First-principles data

Within r2SCAN meta-GGA, the F(i)-Ga(Zr) associate in monoclinic zirconia in P2_1/c, no. 14 (remark: Ga_Zr–F_i(+1) can rearrange into a lower defect; a lower state of Ga_Zr–F_i(+1) may be missing; F_i(+1) can rearrange into a lower defect; F_i can rearrange into a lower defect) is found to have an Eb (Ga(Zr) (q = 0) + F(i) (q = +1) → (Ga(Zr)-F(i)) (q = +1), isolated defects minus complex) of 1.89 eV.

B on Si's site next to a vacancy of C in 3C-SiC in F-43m was studied in r2SCAN meta-GGA, where its Eb (B(Si) (q = -1) + V(C) (q = +2) → (B(Si)-V(C)) (q = +1), isolated defects minus complex) equals 2.31 eV.